Task: estimate the r2SCAN+rVV10 result for Rb2BeGeSe4 in Fddd.
Answer: electric field gradient V_zz at Se 31.1 ×10²¹ V/m² and EFG asymmetry (Se) 0.42

Q: What does r2SCAN+U give for NiAl2GeO6 in R3?
A: The electric field gradient V_zz at Ni is 0.081 ×10²¹ V/m², the EFG asymmetry (Ni) is 0.00, the magnitude of e²qQ/h at the Ni site is 0.319 MHz, the highest zero-field quadrupole resonance frequency of the Ni nuclei is 0.159 MHz, the electric field gradient V_zz at Ge is 1.28 ×10²¹ V/m² and the EFG asymmetry (Ge) is 0.00.

Task: estimate the r²SCAN result for FrMgPO4·6H2O in F-43m.
Answer: electric field gradient V_zz at P 0.00 ×10²¹ V/m²

Q: What does r²SCAN give for Ca3RhN3 in Cmcm?
A: The electric field gradient V_zz at Rh is -19.7 ×10²¹ V/m² and the EFG asymmetry (Rh) is 0.65.

Task: estimate the r²SCAN result for Mg3Ni6Si2 in Im-3m.
Answer: electric field gradient V_zz at Mg 1.29 ×10²¹ V/m², EFG asymmetry (Mg) 0.00, magnitude of e²qQ/h at the Mg site 6.19 MHz, highest zero-field quadrupole resonance frequency of the Mg nuclei 1.86 MHz, electric field gradient V_zz at Ni -3.41 ×10²¹ V/m² and EFG asymmetry (Ni) 0.22

Q: What does r²SCAN give for TiNi6In in P4/mmm?
A: The electric field gradient V_zz at Ti is 0.50 ×10²¹ V/m², the EFG asymmetry (Ti) is 0.00, the magnitude of e²qQ/h at the Ti site is 3.01 MHz, the highest zero-field quadrupole resonance frequency of the Ti nuclei is 0.646 MHz, the electric field gradient V_zz at In is 1.29 ×10²¹ V/m² and the EFG asymmetry (In) is 0.00.

Task: estimate the r²SCAN result for Rb2TeOF4 in Cmcm.
Answer: electric field gradient V_zz at Te -83.1 ×10²¹ V/m², EFG asymmetry (Te) 0.01, electric field gradient V_zz at O 12.7 ×10²¹ V/m², EFG asymmetry (O) 0.06, magnitude of e²qQ/h at the O site 7.85 MHz and highest zero-field quadrupole resonance frequency of the O nuclei 2.35 MHz

Q: What does r²SCAN give for YTiNbO6 in P21/c?
A: The electric field gradient V_zz at Y is -3.81 ×10²¹ V/m², the EFG asymmetry (Y) is 0.73, the electric field gradient V_zz at Ti is -3.12 ×10²¹ V/m², the EFG asymmetry (Ti) is 0.55, the magnitude of e²qQ/h at the Ti site is 18.6 MHz and the highest zero-field quadrupole resonance frequency of the Ti nuclei is 3.86 MHz.

Task: estimate the r2SCAN+rVV10 result for Ba2PdPtBi4 in Amm2.
Answer: electric field gradient V_zz at Pd -1.72 ×10²¹ V/m², EFG asymmetry (Pd) 0.47, magnitude of e²qQ/h at the Pd site 27.4 MHz and highest zero-field quadrupole resonance frequency of the Pd nuclei 7.90 MHz

Task: estimate the r2SCAN+rVV10 result for OsOBr2 in Immm.
Answer: electric field gradient V_zz at O 2.54 ×10²¹ V/m², EFG asymmetry (O) 0.08, magnitude of e²qQ/h at the O site 1.57 MHz, highest zero-field quadrupole resonance frequency of the O nuclei 0.472 MHz, electric field gradient V_zz at Br -44.6 ×10²¹ V/m² and EFG asymmetry (Br) 0.37

Q: What does r²SCAN give for Y2Ir5InGa2 in P4/mbm?
A: The electric field gradient V_zz at Ga is -4.41 ×10²¹ V/m², the EFG asymmetry (Ga) is 0.25, the magnitude of e²qQ/h at the Ga site is 18.3 MHz and the highest zero-field quadrupole resonance frequency of the Ga nuclei is 9.22 MHz.

Q: What does r2SCAN+U give for Bi2MgMnO6 in R3?
A: The electric field gradient V_zz at Mg is 0.53 ×10²¹ V/m², the EFG asymmetry (Mg) is 0.00, the magnitude of e²qQ/h at the Mg site is 2.56 MHz, the highest zero-field quadrupole resonance frequency of the Mg nuclei is 0.769 MHz, the electric field gradient V_zz at Mn is 0.51 ×10²¹ V/m² and the EFG asymmetry (Mn) is 0.01.

Q: What does r²SCAN give for TaRhIrAl in I-4m2?
A: The electric field gradient V_zz at Al is 0.90 ×10²¹ V/m², the EFG asymmetry (Al) is 0.00, the magnitude of e²qQ/h at the Al site is 3.18 MHz and the highest zero-field quadrupole resonance frequency of the Al nuclei is 0.953 MHz.

Q: What does r²SCAN give for Y4C2SbS in P-6m2?
A: The electric field gradient V_zz at C is 0.34 ×10²¹ V/m², the EFG asymmetry (C) is 0.00, the electric field gradient V_zz at Sb is -33.8 ×10²¹ V/m², the EFG asymmetry (Sb) is 0.00, the magnitude of e²qQ/h at the Sb site is 444 MHz and the highest zero-field quadrupole resonance frequency of the Sb nuclei is 133 MHz.

Task: estimate the r²SCAN result for Ba2CuAg in Pmc2_1.
Answer: electric field gradient V_zz at Cu 3.33 ×10²¹ V/m², EFG asymmetry (Cu) 0.87, magnitude of e²qQ/h at the Cu site 17.7 MHz, highest zero-field quadrupole resonance frequency of the Cu nuclei 9.89 MHz, electric field gradient V_zz at Ag 7.28 ×10²¹ V/m² and EFG asymmetry (Ag) 0.90

Task: estimate the r2SCAN+rVV10 result for K2BaMgBr6 in P21/c.
Answer: electric field gradient V_zz at K -1.07 ×10²¹ V/m², EFG asymmetry (K) 0.59, magnitude of e²qQ/h at the K site 1.55 MHz, highest zero-field quadrupole resonance frequency of the K nuclei 0.822 MHz, electric field gradient V_zz at Ba -1.22 ×10²¹ V/m² and EFG asymmetry (Ba) 0.89